PBEsol run on tetragonal Rb2SeBr4 (I4/mmm) finished: frequency of the lowest Γ-point optical mode (negative values denote imaginary frequencies) = 25.92 cm^-1
PBEsol run on tetragonal V7Cr (I4/mmm), +1.5% (001) biaxial strain finished: frequency of the lowest Γ-point optical mode (negative values denote imaginary frequencies) = 150.3 cm^-1
GAM run on cubic Ir2SnPb3 (Pn-3m), applied [001]–[110] shear of +4.5% finished: frequency of the lowest Γ-point optical mode (negative values denote imaginary frequencies) = 43.60 cm^-1
r2SCAN run on orthorhombic ScNbO4 (Pnc2) finished: frequency of the lowest Γ-point optical mode (negative values denote imaginary frequencies) = 153.9 cm^-1, directionally averaged lattice thermal conductivity κ_L at 300 K = 7.721 W m⁻¹ K⁻¹, directionally averaged lattice thermal conductivity at 300 K without isotope scattering = 7.724 W m⁻¹ K⁻¹
SevenNet-0 (machine-learned potential) run on tetragonal ZrZn5Ga (P4/mmm) (remark: doubtful: it relaxed to a cell whose proportions differ from the given one's by over 8%) finished: frequency of the lowest Γ-point optical mode (negative values denote imaginary frequencies) = 50.38 cm^-1
r2SCAN run on cubic IrAgCuAl (F-43m), in the IrPdCuAl lattice finished: frequency of the lowest Γ-point optical mode (negative values denote imaginary frequencies) = 151.4 cm^-1
HSE06 run on Ti2InC MAX phase, under uniaxial strain of -0.75% in the [0001] direction finished: frequency of the lowest Γ-point optical mode (negative values denote imaginary frequencies) = 70.04 cm^-1
PET-OMat-S (machine-learned potential) run on tetragonal Sc2Ag3 (I4/mmm) finished: frequency of the lowest Γ-point optical mode (negative values denote imaginary frequencies) = 85.58 cm^-1